Simulation summary

According to r2SCAN+U, TiV9O25 in P1 has a net magnetic moment μ of 0.00 Bohr magnetons per atom.
According to r2SCANh, Tl3BaSr8PdNb11O40 in #6 has a net magnetic moment μ of 0.00 Bohr magnetons per atom.
According to r2SCAN, Zr3Ti3Pb2B in #189 has a net magnetic moment μ of 0.00 Bohr magnetons per atom.
According to r2SCAN+D3, RbNa(HNO3)6(NO3)2 in R3 has a net magnetic moment μ of 0.00 Bohr magnetons per atom.
According to PBEsol, perovskite SrBiO3 has a net magnetic moment μ of 0.00 Bohr magnetons per atom.
At the r2SCAN level, Cu2SiS3 in #136 shows a net magnetic moment μ of 0.00 Bohr magnetons per atom.
At the r2SCAN+rVV10 level, Cs3TaO4 in #59 shows a net magnetic moment μ of 0.00 Bohr magnetons per atom.
According to r2SCAN+rVV10, Pd3Pb2Te2 in #59 has a net magnetic moment μ of 0.00 Bohr magnetons per atom.
At the r2SCAN level, Ti2WC3 in #194 shows a net magnetic moment μ of 0.00 Bohr magnetons per atom.
According to HSE06, Cu3Mn2TaO6 in #12 has a net magnetic moment μ of 0.00 Bohr magnetons per atom.
According to r2SCAN, TiMn6Ge6 in #191 has a net magnetic moment μ of 1.00 Bohr magnetons per atom.
At the r2SCAN level, Ta2In2C in P-3m1 shows a net magnetic moment μ of 0.00 Bohr magnetons per atom.
At the r2SCAN level, ErPt in #194 (remark: 4f moments left out) shows a net magnetic moment μ of 0.00 Bohr magnetons per atom.
According to r2SCAN, Ir2ZnGe2 in #116 has a net magnetic moment μ of 0.00 Bohr magnetons per atom.
At the r2SCAN level, Li4Ir3Al5 in #44 shows a net magnetic moment μ of 0.00 Bohr magnetons per atom.
At the r2SCAN+rVV10 level, Hf3GaGe4Te in #119 shows a net magnetic moment μ of 0.00 Bohr magnetons per atom.
According to r2SCAN, RbYTi2O6 in #123 has a net magnetic moment μ of 0.00 Bohr magnetons per atom.
At the r2SCAN+rVV10 level, tetragonal BiOCl shows a net magnetic moment μ of 0.00 Bohr magnetons per atom.
According to HSE06, CuSiAsS in #160 has a net magnetic moment μ of 0.00 Bohr magnetons per atom.
According to r2SCAN+U, LuV2O6 in #2 has a net magnetic moment μ of 0.00 Bohr magnetons per atom.
At the r2SCAN level, Au2Al3Si in #224 shows a net magnetic moment μ of 0.00 Bohr magnetons per atom.
According to PBEsol, La11Cr4ThN20 in #75 has a net magnetic moment μ of 0.00 Bohr magnetons per atom.
At the PBEsol level, NbSi2 in #68 shows a net magnetic moment μ of 0.00 Bohr magnetons per atom.
At the r2SCAN+rVV10 level, Li3SiSe4 in #2 shows a net magnetic moment μ of 0.00 Bohr magnetons per atom.
At the r2SCAN level, CaDyCo2Si2 in #129 (remark: 4f moments left out) shows a net magnetic moment μ of 0.00 Bohr magnetons per atom.
At the r2SCAN level, α-LiGaGeO4 shows a net magnetic moment μ of 0.00 Bohr magnetons per atom.
At the r2SCAN level, Ta3Nb4B4C4 in #71 shows a net magnetic moment μ of 0.00 Bohr magnetons per atom.
According to r2SCAN, Sr2Pr2O5 in #166 (remark: 4f moments left out) has a net magnetic moment μ of 0.00 Bohr magnetons per atom.
According to r2SCAN, Rb3YIrO6 in R-3c has a net magnetic moment μ of 0.00 Bohr magnetons per atom.
According to HSE06, Ni7Ga2O10 in #2 has a net magnetic moment μ of 0.11 Bohr magnetons per atom.
According to r2SCAN, CoBe4Al in #216 has a net magnetic moment μ of 0.00 Bohr magnetons per atom.
At the r2SCAN+rVV10 level, CsNa2As in #59 shows a net magnetic moment μ of 0.00 Bohr magnetons per atom.